DFT results

* ZrSiAs (space group P4/nmm): r2SCAN R(450 nm) 49 %, R(550 nm) 46 %, R(633 nm) 41 %, R(650 nm) 41 %
* MgZn2-type ZrRu2: r2SCAN R(450 nm) 62 %, R(550 nm) 66 %, R(633 nm) 68 %, R(650 nm) 68 %
* barium palladium phosphide Ba2Pd3P3 (space group Immm): r2SCAN R(450 nm) 37 %, R(550 nm) 34 %, R(633 nm) 36 %, R(650 nm) 36 %
* WMo2Te2Se2S2 (space group P3m1): r²SCAN+rVV10 R(450 nm) 42 %, R(550 nm) 40 %, R(633 nm) 39 %, R(650 nm) 40 %
* Sc4BBi2 (space group I4/mmm): r2SCAN R(450 nm) 42 %, R(550 nm) 39 %, R(633 nm) 42 %, R(650 nm) 43 %
* barium iridium germanide BaIrGe (space group P213): r2SCAN R(450 nm) 45 %, R(550 nm) 49 %, R(633 nm) 46 %, R(650 nm) 45 %
* Ca2AgGa3 (space group Fmmm): r2SCAN R(450 nm) 45 %, R(550 nm) 57 %, R(633 nm) 64 %, R(650 nm) 64 %
* intermetallic Fe3Pt (space group Fm-3m): r2SCAN R(450 nm) 58 %, R(550 nm) 57 %, R(633 nm) 66 %, R(650 nm) 68 %
* intermetallic W3Mo5 (space group Amm2): r2SCAN R(450 nm) 58 %, R(550 nm) 57 %, R(633 nm) 59 %, R(650 nm) 58 %
* intermetallic CaIrPdGa2 (space group P4/nmm): r2SCAN R(450 nm) 54 %, R(550 nm) 60 %, R(633 nm) 65 %, R(650 nm) 65 %
* Sc4AuS2 (space group Cmcm): r2SCAN R(450 nm) 38 %, R(550 nm) 43 %, R(633 nm) 47 %, R(650 nm) 49 %
* zirconium silicide ZrSi2 (space group Fddd): r2SCAN R(450 nm) 51 %, R(550 nm) 53 %, R(633 nm) 54 %, R(650 nm) 54 %
* Ba3Au2Al9 (space group Immm): r2SCAN R(450 nm) 61 %, R(550 nm) 59 %, R(633 nm) 55 %, R(650 nm) 55 %
* intermetallic Y3Mg3PdZn2 (space group P-62m): r2SCAN R(450 nm) 46 %, R(550 nm) 68 %, R(633 nm) 68 %, R(650 nm) 65 %
* GaNb2S4 (space group Imm2): r2SCAN R(450 nm) 42 %, R(550 nm) 37 %, R(633 nm) 34 %, R(650 nm) 33 %
* intermetallic LaRhTl (space group P-62m): r2SCAN R(450 nm) 54 %, R(550 nm) 53 %, R(633 nm) 52 %, R(650 nm) 52 %